Q: What does phonons alone in r²SCAN, at 300 K give for Pd₄Sr₃As₄ [Immm]?
A: The r2SCAN electron mean free path at room temperature, including any spin-orbit correction is 2.7 nm and the electron-phonon resistivity ρe-ph at room temperature is 84.21 μΩ-cm.

Q: What does phonons alone in r²SCAN, at 300 K give for Pd₃LaSe₄ [Pm3̄n]?
A: The r2SCAN electron mean free path at room temperature, including any spin-orbit correction is 6.1 nm and the ρph(300 K) from r2SCAN with any SOC correction is 76.91 μΩ-cm.

Q: What does phonons alone in r²SCAN, at 300 K give for Cu₆Ba₂P₅ [I4/mmm]?
A: The r2SCAN electron mean free path at room temperature, including any spin-orbit correction is 5.7 nm and the electron-phonon resistivity ρe-ph at room temperature is 27.45 μΩ-cm.

Task: estimate the the Boltzmann equation for a metal (on r²SCAN's electron-phonon coupling, with PBEsol's spin-orbit correction) result for Bi₂ZnZr₆ [P6̄2m].
Answer: r2SCAN electron mean free path at room temperature, including any spin-orbit correction 6.7 nm, electron-phonon resistivity ρe-ph at room temperature 44.62 μΩ-cm, r2SCAN square-wire resistivity ρ (w = 8 nm, T = 300 K, any SOC correction included) 29.4 μΩ-cm, electron Drude lifetime τD at room temperature from r2SCAN, with spin–orbit correction if any 16.9 fs, ratio of worst-direction to best-direction resistivity in r2SCAN, after any SOC correction 4.39 and phonon-limited resistivity at room temperature along the most conductive direction (r2SCAN, with any spin-orbit correction) 21.66 μΩ-cm

Q: What does the Boltzmann equation for a metal (on r²SCAN's electron-phonon coupling, with PBEsol's spin-orbit correction) give for SnIn₂Na₃ [P2₁/m]?
A: The r2SCAN electron mean free path at room temperature, including any spin-orbit correction is 7.8 nm, the electron-phonon resistivity ρe-ph at room temperature is 45.94 μΩ-cm, the r2SCAN square-wire resistivity ρ (w = 8 nm, T = 300 K, any SOC correction included) is 64.4 μΩ-cm, the electron Drude lifetime τD at room temperature from r2SCAN, with spin–orbit correction if any is 11.5 fs, the ratio of worst-direction to best-direction resistivity in r2SCAN, after any SOC correction is 3.08 and the phonon-limited resistivity at room temperature along the most conductive direction (r2SCAN, with any spin-orbit correction) is 34.73 μΩ-cm.

Q: What does phonons alone in r²SCAN, at 300 K give for ZnTi₃N [Cmcm]?
A: The r2SCAN electron mean free path at room temperature, including any spin-orbit correction is 3.4 nm and the electron-phonon resistivity ρe-ph at room temperature is 44.04 μΩ-cm.

Q: What does phonons alone in r²SCAN, at 300 K give for DyAl [Pm-3m]?
A: The r2SCAN electron mean free path at room temperature, including any spin-orbit correction is 10.0 nm and the electron-phonon resistivity ρe-ph at room temperature is 22.83 μΩ-cm.

Task: estimate the phonons alone in r²SCAN, at 300 K result for In₄As₃Se [I4̄2m].
Answer: r2SCAN electron mean free path at room temperature, including any spin-orbit correction 8.8 nm and electron-phonon resistivity ρe-ph at room temperature 35.08 μΩ-cm

Q: What does the Boltzmann equation for a metal (on r²SCAN's electron-phonon coupling, with PBEsol's spin-orbit correction) give for Hf₂O [Pnnm]?
A: The r2SCAN electron mean free path at room temperature, including any spin-orbit correction is 10.2 nm, the electron-phonon resistivity ρe-ph at room temperature is 29.05 μΩ-cm, the r2SCAN square-wire resistivity ρ (w = 8 nm, T = 300 K, any SOC correction included) is 43.9 μΩ-cm, the electron Drude lifetime τD at room temperature from r2SCAN, with spin–orbit correction if any is 19.1 fs, the ratio of worst-direction to best-direction resistivity in r2SCAN, after any SOC correction is 1.94 and the phonon-limited resistivity at room temperature along the most conductive direction (r2SCAN, with any spin-orbit correction) is 23.53 μΩ-cm.

Task: estimate the the Boltzmann equation for a metal (on r²SCAN's electron-phonon coupling, with PBEsol's spin-orbit correction) result for SbTe₅ [P2/m].
Answer: r2SCAN electron mean free path at room temperature, including any spin-orbit correction 5.9 nm, ρph(300 K) from r2SCAN with any SOC correction 83.26 μΩ-cm, r2SCAN square-wire resistivity ρ (w = 8 nm, T = 300 K, any SOC correction included) 117.3 μΩ-cm, electron Drude lifetime τD at room temperature from r2SCAN, with spin–orbit correction if any 10.2 fs, resistivity anisotropy ρ_max/ρ_min 1.48 and smallest principal value of the phonon-limited resistivity tensor at room temperature 72.26 μΩ-cm

Task: estimate the phonons alone in r²SCAN, at 300 K result for Ga₄Cu₄La₃ [Immm].
Answer: r2SCAN electron mean free path at room temperature, including any spin-orbit correction 2.0 nm and ρph(300 K) from r2SCAN with any SOC correction 82.27 μΩ-cm

Q: What does the Boltzmann equation for a metal (on r²SCAN's electron-phonon coupling, with PBEsol's spin-orbit correction) give for ordered Ta₀.₇₅Nb₀.₂₅C [Cmmm]?
A: The r2SCAN electron mean free path at room temperature, including any spin-orbit correction is 3.5 nm, the ρph(300 K) from r2SCAN with any SOC correction is 23.46 μΩ-cm, the r2SCAN square-wire resistivity ρ (w = 8 nm, T = 300 K, any SOC correction included) is 28.5 μΩ-cm, the electron Drude lifetime τD at room temperature from r2SCAN, with spin–orbit correction if any is 3.8 fs, the resistivity anisotropy ρ_max/ρ_min is 1.11 and the smallest principal value of the phonon-limited resistivity tensor at room temperature is 22.32 μΩ-cm.

Q: What does phonons alone in r²SCAN, at 300 K give for B1 ScS?
A: The r2SCAN electron mean free path at room temperature, including any spin-orbit correction is 2.8 nm and the ρph(300 K) from r2SCAN with any SOC correction is 31.75 μΩ-cm.

Q: What does the Boltzmann equation for a metal (on r²SCAN's electron-phonon coupling, with PBEsol's spin-orbit correction) give for ZrSi2-type HfSi₂?
A: The r2SCAN electron mean free path at room temperature, including any spin-orbit correction is 13.4 nm, the electron-phonon resistivity ρe-ph at room temperature is 18.20 μΩ-cm, the r2SCAN square-wire resistivity ρ (w = 8 nm, T = 300 K, any SOC correction included) is 30.9 μΩ-cm, the electron Drude lifetime τD at room temperature from r2SCAN, with spin–orbit correction if any is 18.1 fs, the ratio of worst-direction to best-direction resistivity in r2SCAN, after any SOC correction is 3.18 and the phonon-limited resistivity at room temperature along the most conductive direction (r2SCAN, with any spin-orbit correction) is 12.85 μΩ-cm.
In the lab, it shows a resistivity of 62 μΩ cm (bulk material, depends strongly on preparation).

Q: What does the Boltzmann equation for a metal (on r²SCAN's electron-phonon coupling, with PBEsol's spin-orbit correction) give for Ca3TlN [Pm-3m]?
A: The r2SCAN electron mean free path at room temperature, including any spin-orbit correction is 4.9 nm, the ρph(300 K) from r2SCAN with any SOC correction is 47.93 μΩ-cm, the r2SCAN square-wire resistivity ρ (w = 8 nm, T = 300 K, any SOC correction included) is 60.9 μΩ-cm, the electron Drude lifetime τD at room temperature from r2SCAN, with spin–orbit correction if any is 11.3 fs, the resistivity anisotropy ρ_max/ρ_min is 1.00 and the smallest principal value of the phonon-limited resistivity tensor at room temperature is 47.93 μΩ-cm.

Task: estimate the phonons alone in r²SCAN, at 300 K result for CdMo₂C [P6₃/mmc].
Answer: r2SCAN electron mean free path at room temperature, including any spin-orbit correction 3.0 nm and electron-phonon resistivity ρe-ph at room temperature 42.57 μΩ-cm

Q: What does phonons alone in r²SCAN, at 300 K give for ordered PdIn₀.₅Al₀.₅ [P4/mmm]?
A: The r2SCAN electron mean free path at room temperature, including any spin-orbit correction is 12.5 nm and the ρph(300 K) from r2SCAN with any SOC correction is 8.56 μΩ-cm.

Task: estimate the phonons alone in r²SCAN, at 300 K result for Ag₂Mg₇ [P3̄m1].
Answer: r2SCAN electron mean free path at room temperature, including any spin-orbit correction 19.3 nm and ρph(300 K) from r2SCAN with any SOC correction 7.52 μΩ-cm

Task: estimate the phonons alone in r²SCAN, at 300 K result for delta′-Ti₂N.
Answer: r2SCAN electron mean free path at room temperature, including any spin-orbit correction 5.2 nm and electron-phonon resistivity ρe-ph at room temperature 38.29 μΩ-cm

Q: What does phonons alone in r²SCAN, at 300 K give for ZrY₄N₅ [I4/m]?
A: The r2SCAN electron mean free path at room temperature, including any spin-orbit correction is 10.8 nm and the electron-phonon resistivity ρe-ph at room temperature is 23.08 μΩ-cm.

Task: estimate the the Boltzmann equation for a metal (on r²SCAN's electron-phonon coupling, with PBEsol's spin-orbit correction) result for AlHgLa [C2/m].
Answer: r2SCAN electron mean free path at room temperature, including any spin-orbit correction 5.5 nm, ρph(300 K) from r2SCAN with any SOC correction 63.42 μΩ-cm, r2SCAN square-wire resistivity ρ (w = 8 nm, T = 300 K, any SOC correction included) 84.4 μΩ-cm, Drude relaxation time at room temperature 11.2 fs, ratio of worst-direction to best-direction resistivity in r2SCAN, after any SOC correction 1.99 and phonon-limited resistivity at room temperature along the most conductive direction (r2SCAN, with any spin-orbit correction) 48.75 μΩ-cm

Q: What does phonons alone in r²SCAN, at 300 K give for Ti6CrRh5 [Cmmm]?
A: The r2SCAN electron mean free path at room temperature, including any spin-orbit correction is 2.5 nm and the ρph(300 K) from r2SCAN with any SOC correction is 49.63 μΩ-cm.

Q: What does the Boltzmann equation for a metal (on r²SCAN's electron-phonon coupling, with PBEsol's spin-orbit correction) give for Pb₅Tl₅Na [Cm]?
A: The r2SCAN electron mean free path at room temperature, including any spin-orbit correction is 2.1 nm, the ρph(300 K) from r2SCAN with any SOC correction is 118.37 μΩ-cm, the r2SCAN square-wire resistivity ρ (w = 8 nm, T = 300 K, any SOC correction included) is 123.4 μΩ-cm, the electron Drude lifetime τD at room temperature from r2SCAN, with spin–orbit correction if any is 3.1 fs, the resistivity anisotropy ρ_max/ρ_min is 1.49 and the smallest principal value of the phonon-limited resistivity tensor at room temperature is 103.99 μΩ-cm.

Q: What does phonons alone in r²SCAN, at 300 K give for ZrGe₂ [Cmcm]?
A: The r2SCAN electron mean free path at room temperature, including any spin-orbit correction is 10.4 nm and the ρph(300 K) from r2SCAN with any SOC correction is 26.76 μΩ-cm.

Task: estimate the phonons alone in r²SCAN, at 300 K result for Cu₆BaAs₄ [I4/mmm].
Answer: r2SCAN electron mean free path at room temperature, including any spin-orbit correction 4.6 nm and ρph(300 K) from r2SCAN with any SOC correction 33.06 μΩ-cm

Task: estimate the the Boltzmann equation for a metal (on r²SCAN's electron-phonon coupling, with PBEsol's spin-orbit correction) result for ThRu3C [Pm-3m].
Answer: r2SCAN electron mean free path at room temperature, including any spin-orbit correction 14.3 nm, electron-phonon resistivity ρe-ph at room temperature 13.33 μΩ-cm, r2SCAN square-wire resistivity ρ (w = 8 nm, T = 300 K, any SOC correction included) 33.8 μΩ-cm, electron Drude lifetime τD at room temperature from r2SCAN, with spin–orbit correction if any 17.5 fs, ratio of worst-direction to best-direction resistivity in r2SCAN, after any SOC correction 1.00 and phonon-limited resistivity at room temperature along the most conductive direction (r2SCAN, with any spin-orbit correction) 13.33 μΩ-cm

Task: estimate the phonons alone in r²SCAN, at 300 K result for V₂C [P3̄m1].
Answer: r2SCAN electron mean free path at room temperature, including any spin-orbit correction 10.6 nm and electron-phonon resistivity ρe-ph at room temperature 24.14 μΩ-cm

Q: What does the Boltzmann equation for a metal (on r²SCAN's electron-phonon coupling, with PBEsol's spin-orbit correction) give for Ba3Ir [P63/mcm]?
A: The r2SCAN electron mean free path at room temperature, including any spin-orbit correction is 7.6 nm, the ρph(300 K) from r2SCAN with any SOC correction is 46.75 μΩ-cm, the r2SCAN square-wire resistivity ρ (w = 8 nm, T = 300 K, any SOC correction included) is 67.3 μΩ-cm, the electron Drude lifetime τD at room temperature from r2SCAN, with spin–orbit correction if any is 18.7 fs, the resistivity anisotropy ρ_max/ρ_min is 1.13 and the smallest principal value of the phonon-limited resistivity tensor at room temperature is 43.09 μΩ-cm.

Q: What does phonons alone in r²SCAN, at 300 K give for Cd₃Li₈ [R3̄m]?
A: The r2SCAN electron mean free path at room temperature, including any spin-orbit correction is 6.1 nm and the electron-phonon resistivity ρe-ph at room temperature is 20.00 μΩ-cm.

Q: What does phonons alone in r²SCAN, at 300 K give for AlB2-type NbB₂?
A: The r2SCAN electron mean free path at room temperature, including any spin-orbit correction is 6.6 nm and the electron-phonon resistivity ρe-ph at room temperature is 9.95 μΩ-cm.
In experiments on NbB2 (P6/mmm), the resistivity is 12 μΩ cm (C32, hexagonal).

Task: estimate the phonons alone in r²SCAN, at 300 K result for Y₂CaO₂ [I4/mmm].
Answer: r2SCAN electron mean free path at room temperature, including any spin-orbit correction 14.9 nm and electron-phonon resistivity ρe-ph at room temperature 17.20 μΩ-cm

Task: estimate the phonons alone in r²SCAN, at 300 K result for GaTi₂C MAX phase.
Answer: r2SCAN electron mean free path at room temperature, including any spin-orbit correction 11.7 nm and electron-phonon resistivity ρe-ph at room temperature 14.70 μΩ-cm